First-principles data

Compound, Space group, Method, Result
Ba2Zn4InSn3, "P-4m2, No. 115", r²SCAN, "electrons per atom (filled shells, Ba 5p) 6.0; band centre from the Fermi level (filled shells, Ba 5p) -13.77 eV; electrons per atom (filled shells, Zn 3d) 10; band centre from the Fermi level (filled shells, Zn 3d) -7.52 eV; electrons per atom (filled shells, In 5s) 1.5; band centre from the Fermi level (filled shells, In 5s) -5.18 eV"
Hf2ON2, "P2/c, No. 13", r²SCAN, field gradient Vzz (O) -2.65 ×10²¹ V/m²; field gradient's asymmetry (O) 0.42; quadrupole coupling size (O) 1.64 MHz; highest NQR line (O) 0.477 MHz
CsLu2F8, "Cmmm, No. 65", r²SCAN, electron density of states mass 14 m_e; effective density of conduction states at 300 K 1.4e+21 per cm³; hole mass 8.9 m_e; hole density of states mass 9.3 m_e; effective density of valence states at 300 K 7.2e+20 per cm³; distance to the next valence band of its spin 0.00 eV
NaAgRuF6, P-31c, r²SCAN, mean Bader charge (Na) 0.91 e; mean Bader charge (Ag) 0.88 e; mean Bader charge (Ru) 2.18 e; mean Bader charge (F) -0.66 e